| compound | case | functional | remark | result |
|---|---|---|---|---|
| tetragonal BaTiO3(001) thin film (space group P4mm) with platinum (001) top and bottom electrodes shorted together | 16 cation planes thick, ending in TiO2 below and BaO above, fcc Pt strained to fit the film, abrupt single-domain model, polarized toward the top interface, reached by spontaneous reversal from the opposite polarity, planes counted from the interface that the polarization points away from | r2SCAN+rVV10 | not checked against measurements | layer-resolved out-of-plane cation–anion polar shift (cation layer 7) 0.16 Å; layer-resolved out-of-plane cation–anion polar shift (cation layer 8) 0.15 Å; layer-resolved out-of-plane cation–anion polar shift (cation layer 9) 0.16 Å; layer-resolved out-of-plane cation–anion polar shift (cation layer 10) 0.15 Å; layer-resolved out-of-plane cation–anion polar shift (cation layer 11) 0.16 Å; layer-resolved out-of-plane cation–anion polar shift (cation layer 12) 0.15 Å |
| wurtzite-structured Ga0.67Sc0.33N(0001) thin film with nitrogen-terminated MoN(0001) top and bottom electrodes shorted together | 8 cation planes thick, ordered alloy with zigzag chains of the rarer cation, NiAs-type MoN strained to fit the film, abrupt single-domain model, planes counted from the interface that the polarization points away from | r2SCAN+rVV10 | not checked against measurements; an electrode reconstructed | layer-resolved out-of-plane cation–anion polar shift (cation layer 7) 0.57 Å; layer-resolved out-of-plane cation–anion polar shift (cation layer 8) 0.63 Å |
| wurtzite-type GaN(0001) capacitor with Ti-terminated TiC(111) electrodes at zero bias | d = 8 cation planes, B1-phase TiC strained to be commensurate with the film, one domain, abrupt junctions, P pointing toward higher plane numbers | r2SCAN+rVV10 | not checked against measurements | layer-resolved out-of-plane cation–anion polar shift (cation layer 7) 0.68 Å; layer-resolved out-of-plane cation–anion polar shift (cation layer 8) -0.99 Å |
| tetragonal KNbO3(001) thin film (space group P4mm) with rhodium (001) top and bottom electrodes shorted together | 17 cation planes thick, ending in NbO2, fcc Rh strained to fit the film, abrupt single-domain model, planes counted from the interface that the polarization points away from | r2SCAN+rVV10 | not checked against measurements | layer-resolved out-of-plane cation–anion polar shift (cation layer 7) 0.12 Å; layer-resolved out-of-plane cation–anion polar shift (cation layer 8) 0.07 Å; layer-resolved out-of-plane cation–anion polar shift (cation layer 9) 0.12 Å; layer-resolved out-of-plane cation–anion polar shift (cation layer 10) 0.07 Å; layer-resolved out-of-plane cation–anion polar shift (cation layer 11) 0.12 Å; layer-resolved out-of-plane cation–anion polar shift (cation layer 12) 0.07 Å |
| a shorted capacitor of wurtzite Al0.67Sc0.33N (0001) between Zr-ended ZrN(111) electrodes | 8 cation planes thick, ordered alloy with zigzag chains of the rarer cation, rock-salt ZrN strained to fit the film, abrupt single-domain model, planes counted from the interface that the polarization points away from | r2SCAN+rVV10 | not checked against measurements | layer-resolved out-of-plane cation–anion polar shift (cation layer 7) 0.48 Å; layer-resolved out-of-plane cation–anion polar shift (cation layer 8) 0.45 Å |
| wurtzite-structured GaN(0001) thin film with zirconium-terminated ZrB2(0001) top and bottom electrodes shorted together | 8-cation-layer film, ZrB2 (AlB2 structure) strained to the film lattice, abrupt monodomain model, polarization pointing from the first layer to the last | r2SCAN+rVV10 | not checked against measurements | layer-resolved out-of-plane cation–anion polar shift (cation layer 7) 0.68 Å; layer-resolved out-of-plane cation–anion polar shift (cation layer 8) -0.99 Å |
| Pt(111)/wz-AlN(0001)/Pt(111) heterostructure under short-circuit conditions | sharp-interface monodomain model, 12 cation planes numbered from tail to head of P, Pt (fcc, Fm-3m) strained to the film's in-plane cell | r2SCAN+rVV10 | not checked against measurements; an electrode reconstructed | layer-resolved out-of-plane cation–anion polar shift (cation layer 7) 0.59 Å; layer-resolved out-of-plane cation–anion polar shift (cation layer 8) 0.59 Å; layer-resolved out-of-plane cation–anion polar shift (cation layer 9) 0.59 Å; layer-resolved out-of-plane cation–anion polar shift (cation layer 10) 0.59 Å; layer-resolved out-of-plane cation–anion polar shift (cation layer 11) 0.59 Å; layer-resolved out-of-plane cation–anion polar shift (cation layer 12) 0.62 Å |
| wurtzite-type GaN(0001) capacitor with Ta-terminated TaN(111) electrodes at zero bias | 8 cation planes thick, rock-salt TaN strained to fit the film, single domain, planes counted from the interface that the polarization points away from | r2SCAN+rVV10 | not checked against measurements; an interface reacted | layer-resolved out-of-plane cation–anion polar shift (cation layer 7) 0.65 Å; layer-resolved out-of-plane cation–anion polar shift (cation layer 8) -1.92 Å |
| a shorted capacitor of tetragonal (P4mm) BaTiO3 (001) between O-ended RuO2(110) electrodes | 11 cation planes thick, ending in TiO2, rutile RuO2 strained to fit the film, abrupt single-domain model, planes counted from the interface that the polarization points away from | r2SCAN+rVV10 | not checked against measurements | layer-resolved out-of-plane cation–anion polar shift (cation layer 7) 0.08 Å; layer-resolved out-of-plane cation–anion polar shift (cation layer 8) 0.06 Å; layer-resolved out-of-plane cation–anion polar shift (cation layer 9) 0.08 Å; layer-resolved out-of-plane cation–anion polar shift (cation layer 10) 0.05 Å; layer-resolved out-of-plane cation–anion polar shift (cation layer 11) 0.02 Å |
| Al(111)/wz-ZnO(0001)/Al(111) heterostructure under short-circuit conditions | 8 cation planes thick, fcc Al strained to fit the film, single domain, planes counted from the interface that the polarization points away from | r2SCAN+rVV10 | not checked against measurements; an electrode reconstructed; an interface reacted | layer-resolved out-of-plane cation–anion polar shift (cation layer 7) 0.68 Å; layer-resolved out-of-plane cation–anion polar shift (cation layer 8) -2.89 Å |
| shorted MIM structure with TiN(001) plates and a (001)-oriented P4mm BaTiO3 insulator | 17 cation planes thick, ending in TiO2, rock-salt TiN strained to fit the film, abrupt single-domain model, planes counted from the interface that the polarization points away from | r2SCAN+rVV10 | not checked against measurements; the electrode is strained by up to 6.1% | layer-resolved out-of-plane cation–anion polar shift (cation layer 7) 0.12 Å; layer-resolved out-of-plane cation–anion polar shift (cation layer 8) 0.10 Å; layer-resolved out-of-plane cation–anion polar shift (cation layer 9) 0.12 Å; layer-resolved out-of-plane cation–anion polar shift (cation layer 10) 0.09 Å; layer-resolved out-of-plane cation–anion polar shift (cation layer 11) 0.11 Å; layer-resolved out-of-plane cation–anion polar shift (cation layer 12) 0.08 Å |
| P4mm PbTiO3(001) ferroelectric capacitor with SrO-terminated SrRuO3(001) top and bottom electrodes in short circuit | 17 cation planes thick, ending in TiO2, cubic perovskite SrRuO3 strained to fit the film, abrupt single-domain model, with Al in place of all the outermost cations at its top interface, polarized toward the top interface, reached by spontaneous reversal from the opposite polarity, planes counted from the interface that the polarization points away from | r2SCAN+rVV10 | not checked against measurements | layer-resolved out-of-plane cation–anion polar shift (cation layer 7) 0.28 Å; layer-resolved out-of-plane cation–anion polar shift (cation layer 8) 0.37 Å; layer-resolved out-of-plane cation–anion polar shift (cation layer 9) 0.28 Å; layer-resolved out-of-plane cation–anion polar shift (cation layer 10) 0.37 Å; layer-resolved out-of-plane cation–anion polar shift (cation layer 11) 0.29 Å; layer-resolved out-of-plane cation–anion polar shift (cation layer 12) 0.37 Å |
| a shorted capacitor of tetragonal (P4mm) BaTiO3 (001) between Al(001) electrodes | 16 cation planes thick, ending in TiO2 below and BaO above, fcc Al strained to fit the film, abrupt single-domain model, polarized away from the top interface, planes counted from the interface that the polarization points away from | r2SCAN+rVV10 | not checked against measurements; an electrode reconstructed | layer-resolved out-of-plane cation–anion polar shift (cation layer 7) 0.12 Å; layer-resolved out-of-plane cation–anion polar shift (cation layer 8) 0.13 Å; layer-resolved out-of-plane cation–anion polar shift (cation layer 9) 0.10 Å; layer-resolved out-of-plane cation–anion polar shift (cation layer 10) 0.11 Å; layer-resolved out-of-plane cation–anion polar shift (cation layer 11) 0.07 Å; layer-resolved out-of-plane cation–anion polar shift (cation layer 12) 0.06 Å |
| tetragonal KNbO3(001) thin film (space group P4mm) with platinum (001) top and bottom electrodes shorted together | 17 cation planes thick, ending in KO, fcc Pt strained to fit the film, abrupt single-domain model, planes counted from the interface that the polarization points away from | r2SCAN+rVV10 | not checked against measurements | layer-resolved out-of-plane cation–anion polar shift (cation layer 7) 0.06 Å; layer-resolved out-of-plane cation–anion polar shift (cation layer 8) 0.11 Å; layer-resolved out-of-plane cation–anion polar shift (cation layer 9) 0.06 Å; layer-resolved out-of-plane cation–anion polar shift (cation layer 10) 0.11 Å; layer-resolved out-of-plane cation–anion polar shift (cation layer 11) 0.06 Å; layer-resolved out-of-plane cation–anion polar shift (cation layer 12) 0.11 Å |
| Al(110)/wz-AlN(0001)/Al(110) heterostructure under short-circuit conditions | sharp-interface monodomain model, 8 cation planes numbered from tail to head of P, Al (fcc, Fm-3m) strained to the film's in-plane cell | r2SCAN+rVV10 | not checked against measurements | layer-resolved out-of-plane cation–anion polar shift (cation layer 7) 0.59 Å; layer-resolved out-of-plane cation–anion polar shift (cation layer 8) 0.62 Å |
| tetragonal PbTiO3(001) thin film (space group P4mm) with palladium (001) top and bottom electrodes shorted together | 17 cation planes thick, ending in TiO2, fcc Pd strained to fit the film, abrupt single-domain model, planes counted from the interface that the polarization points away from | r2SCAN+rVV10 | not checked against measurements | layer-resolved out-of-plane cation–anion polar shift (cation layer 7) 0.27 Å; layer-resolved out-of-plane cation–anion polar shift (cation layer 8) 0.35 Å; layer-resolved out-of-plane cation–anion polar shift (cation layer 9) 0.27 Å; layer-resolved out-of-plane cation–anion polar shift (cation layer 10) 0.36 Å; layer-resolved out-of-plane cation–anion polar shift (cation layer 11) 0.27 Å; layer-resolved out-of-plane cation–anion polar shift (cation layer 12) 0.35 Å |
| Al(111)/wz-Al0.67Sc0.33N(0001)/Al(111) heterostructure under short-circuit conditions | 8 cation planes thick, ordered alloy with zigzag chains of the rarer cation, fcc Al strained to fit the film, abrupt single-domain model, with 1/3 F added for each outermost cation at its top interface, polarized away from the top interface, planes counted from the interface that the polarization points away from | r2SCAN+rVV10 | not checked against measurements; an electrode reconstructed | layer-resolved out-of-plane cation–anion polar shift (cation layer 7) 0.47 Å; layer-resolved out-of-plane cation–anion polar shift (cation layer 8) 0.52 Å |
| wurtzite-type Al0.75Y0.25N(0001) capacitor with Ta-terminated TaN(111) electrodes at zero bias | film thickness: 8 cation planes, alloy order: zigzag minority-cation chains, electrodes: rock-salt TaN strained to the film, interfaces: abrupt, single domain, plane order: tail to head of P | r2SCAN+rVV10 | not checked against measurements; the electrode is strained by up to 7.8%; an electrode reconstructed | layer-resolved out-of-plane cation–anion polar shift (cation layer 7) 0.60 Å; layer-resolved out-of-plane cation–anion polar shift (cation layer 8) 0.57 Å |
| a shorted capacitor of tetragonal (P4mm) PbTiO3 (001) between Rh-ended RhAl(001) electrodes | 17 cation planes thick, ending in PbO, CsCl-type RhAl strained to fit the film, abrupt single-domain model, planes counted from the interface that the polarization points away from | r2SCAN+rVV10 | not checked against measurements; the electrode is strained by up to 7.8% | layer-resolved out-of-plane cation–anion polar shift (cation layer 7) 0.45 Å; layer-resolved out-of-plane cation–anion polar shift (cation layer 8) 0.33 Å; layer-resolved out-of-plane cation–anion polar shift (cation layer 9) 0.45 Å; layer-resolved out-of-plane cation–anion polar shift (cation layer 10) 0.33 Å; layer-resolved out-of-plane cation–anion polar shift (cation layer 11) 0.45 Å; layer-resolved out-of-plane cation–anion polar shift (cation layer 12) 0.33 Å |
| Pt(111)/wz-Al0.67Sc0.33N(0001)/Pt(111) heterostructure under short-circuit conditions | single-domain ordered alloy film of 12 cation planes, less abundant cation in zigzag chains, atomically sharp contacts to fcc platinum strained to the film, first plane at the interface P points away from | r2SCAN+rVV10 | not checked against measurements | layer-resolved out-of-plane cation–anion polar shift (cation layer 7) 0.51 Å; layer-resolved out-of-plane cation–anion polar shift (cation layer 8) 0.51 Å; layer-resolved out-of-plane cation–anion polar shift (cation layer 9) 0.51 Å; layer-resolved out-of-plane cation–anion polar shift (cation layer 10) 0.51 Å; layer-resolved out-of-plane cation–anion polar shift (cation layer 11) 0.51 Å; layer-resolved out-of-plane cation–anion polar shift (cation layer 12) 0.56 Å |
| a shorted capacitor of wurtzite AlN (0001) between N-ended MoN(0001) electrodes | 8 cation planes thick, NiAs-type MoN strained to fit the film, abrupt single-domain model, planes counted from the interface that the polarization points away from | r2SCAN+rVV10 | not checked against measurements; an electrode reconstructed | layer-resolved out-of-plane cation–anion polar shift (cation layer 7) 0.60 Å; layer-resolved out-of-plane cation–anion polar shift (cation layer 8) 0.63 Å |
| tetragonal BaTiO3(001) thin film (space group P4mm) with chromium (001) top and bottom electrodes shorted together | 17 cation planes thick, ending in BaO, bcc Cr strained to fit the film, abrupt single-domain model, polarity named as it started, planes counted from the interface that the polarization points away from | r2SCAN+rVV10 | not checked against measurements; the film lost most of its polarization as it relaxed | layer-resolved out-of-plane cation–anion polar shift (cation layer 7) 0.09 Å; layer-resolved out-of-plane cation–anion polar shift (cation layer 8) 0.08 Å; layer-resolved out-of-plane cation–anion polar shift (cation layer 9) 0.03 Å; layer-resolved out-of-plane cation–anion polar shift (cation layer 10) -0.01 Å; layer-resolved out-of-plane cation–anion polar shift (cation layer 11) -0.05 Å; layer-resolved out-of-plane cation–anion polar shift (cation layer 12) -0.10 Å |
| tetragonal PbTiO3(001) thin film (space group P4mm) with platinum (001) top and bottom electrodes shorted together | 17 cation planes thick, ending in TiO2, fcc Pt strained to fit the film, abrupt single-domain model, with Sn in place of all the outermost cations at its top interface, polarized away from the top interface, planes counted from the interface that the polarization points away from | r2SCAN+rVV10 | not checked against measurements | layer-resolved out-of-plane cation–anion polar shift (cation layer 7) 0.34 Å; layer-resolved out-of-plane cation–anion polar shift (cation layer 8) 0.47 Å; layer-resolved out-of-plane cation–anion polar shift (cation layer 9) 0.34 Å; layer-resolved out-of-plane cation–anion polar shift (cation layer 10) 0.46 Å; layer-resolved out-of-plane cation–anion polar shift (cation layer 11) 0.34 Å; layer-resolved out-of-plane cation–anion polar shift (cation layer 12) 0.47 Å |
| wurtzite-structured AlN(0001) thin film with zirconium-terminated ZrB2(0001) top and bottom electrodes shorted together | 8-cation-layer film, ZrB2 (AlB2 structure) strained to the film lattice, abrupt monodomain model, polarization pointing from the first layer to the last | r2SCAN+rVV10 | not checked against measurements | layer-resolved out-of-plane cation–anion polar shift (cation layer 7) 0.62 Å; layer-resolved out-of-plane cation–anion polar shift (cation layer 8) 0.64 Å |